Calculated properties

With DFT-r2SCAN, we obtain for PdPbF6 [R-3, no. 148] (-1% biaxial strain in the (0001) plane) a theoretical density of 5.820 g/cm3, an average distance from each atom to its closest neighbor of 1.985 Å, a minimum distance from Pb to its nearest neighbors of 2.461 Å, a longest Pb–neighbour distance in the first coordination sphere of 2.461 Å and a (0001) out-of-plane strain of 0.839 %.
With DFT-r2SCAN, we obtain for Cu2CdPbS4 [I-42m, no. 121] (remark: without LO-TO splitting) a highest-frequency Γ mode without LO–TO splitting of 302 cm-1.
Calculations on Mn8CN [Fm-3m] with DFT-HSE06 yield a formation energy of 0.11 eV/atom.
With DFT-r2SCAN, we obtain for Co2AgSi2 [P4/mbm, no. 127] a ρ_ab (phonon-limited, 300 K) of 12.87 micro-ohm cm, a phonon-limited resistivity along the c axis at 300 K of 13.53 micro-ohm cm, an electron-phonon coupling parameter of 0.144 and an electron mean free path λ (300 K) of 16.35 nm.
Calculations on Al3Y [Pm-3m, no. 221] (on the lattice of Mg3Y) with HSE12 (remark: without LO-TO splitting) yield a highest-frequency Γ mode without LO–TO splitting of 176 cm-1.
Calculations on TaNb2S6H3 [Cm, no. 8] with SCAN+rVV10 yield a mean atomic volume of 15.2 A^3/atom.
With DFT-PBEsol, we obtain for Ba4CuPdO6 [C2/m, no. 12] a mean atomic volume of 16.7 A^3/atom.
Calculations on MgCdZn2O4 [P3m1, no. 156] with DFT-PBEsol (remark: without LO-TO splitting) yield a highest-frequency Γ mode without LO–TO splitting of 582 cm-1.
Calculations on Nb2O5 [Pmmn] with r²SCAN+D3(BJ) (remark: without LO-TO splitting) yield a highest-frequency Γ mode without LO–TO splitting of 985 cm-1. In experiments on Nb2O5 (H, P2/m), the highest zone-centre phonon is 995 cm⁻¹ (298 K).
Calculations on In4NPAs2 [P3m1, no. 156] (+1.5% biaxial strain in the (10-10) plane) with r²SCAN+SOC yield a mean atomic volume of 24.7 A^3/atom.
Calculations on Ba2LaBiO6 [C2/m] (-4.5% uniaxial strain along [010]) with PET-OMAD-S+D3(BJ) (machine-learned potential) yield an elastic strain energy of 12.99 meV/atom and a σ_uniaxial (tensile > 0) of -5.712 GPa.
Calculations on Y3Ru2In [P4/mmm, no. 123] (-2% biaxial strain in the (110) plane) with DFT-HSE06 yield a density of states within about 0.2 eV of the Fermi energy of 0.396 states/eV per atom, an elastic strain energy of 8.273 meV/atom and a ⟨σ_∥⟩ (tension positive) of -3.302 GPa.
Calculations on Ti2CuAl [Amm2, no. 38] with DFT-r2SCAN yield a density of states within about 0.2 eV of the Fermi energy of 1.089 states/eV per atom, an average Fermi velocity of 2.204 10⁵ m/s, a free-carrier plasma energy averaged over all directions of 3.440 eV and an orientation-averaged ρλ product of 11.92 10⁻¹⁶ Ω m².
With PET-OMat-S (machine-learned potential), we obtain for SrInAs [P3m1, no. 156] a frequency of the lowest Γ-point optical mode (negative values denote imaginary frequencies) of 98.23 cm-1, a direction-averaged lattice contribution to the thermal conductivity at 300 K of 2.944 W/(m K), an in-plane (⊥ c) lattice thermal conductivity at 300 K of 3.121 W/(m K), a κ_L along the c axis at 300 K of 2.590 W/(m K) and a Tr(κ_L)/3 at 300 K with zero isotopic mass variance of 2.947 W/(m K).
Calculations on RhAsSe [P2_13, no. 198] (-1.5% biaxial strain in the (111) plane) with PET-OMAD-S (machine-learned potential) yield an elastic strain energy of 5.782 meV/atom and a ⟨σ_∥⟩ (tension positive) of -3.672 GPa.
With HISS, we obtain for Sr2CuO3 [Immm, no. 71] a density of states within about 0.2 eV of the Fermi energy of 0.083 states/eV per atom.